* Sn3S5Te (space group P3m1): revTPSS average DOS within approximately ±0.2 eV of the Fermi level 0.165 states/eV per atom